Task: estimate the HISS result for O vacancy in the vicinity of the a-Al₂O₃/a-ZrO₂ interface (0.1 Å into the amorphous Al2O3 from interface 1) (remark: one site in one model; a metastable level in HSE06; the glass itself may hold the carrier; includes a wider rearrangement of the stack; a lower structure may be missing; the same calculation in HSE06 missed its lab check).
Answer: thermodynamic transition level ε(+2/+1) relative to the valence band maximum of amorphous ZrO₂ 5.33 eV